{"formula": "MgScZnNi", "sg": "F-43m, cubic", "xc": "DFT-PBEsol", "cell volume per atom [Å^3/atom]": 16}
{"formula": "ScZrN", "sg": "P-6m2", "case": "+1.5% biaxial strain in the (11-20) plane", "xc": "AM05", "cell volume per atom [Å^3/atom]": 16}
{"formula": "L12 VNi3", "xc": "SevenNet-l3i5 (machine-learned potential)", "lowest zone-center optical phonon frequency (negative if imaginary) [1/cm]": 168.9}
{"formula": "CrFe2Pd2", "sg": "I4/mmm", "xc": "DFT-r2SCAN", "remark": "doubtful", "enthalpy of formation [eV per atom]": 0.1}